Task: estimate the PBEsol ΔSCF on r2SCAN+rVV10 geometries result for a surface Zr atom (bonded to 5 O, and to Cl of the adsorbate; 0.8 Å below the adsorbate-free surface's top heavy atom) beside reacted AlCl3 (split into AlCl2 (on O and Zr) and Cl (on Zr)) on bare monoclinic ZrO2(-111) (coverage 0.75 per nm²) (remark: its lab check passed, but had no case like this; its calibration, in a metal, may not carry over; other products may be lower; less sure for a transition metal in a compound).
Answer: core-level Zr 3d5/2 binding energy (from the vacuum level of the adsorbate-free surface, calibrated to one measured line) 186.40 eV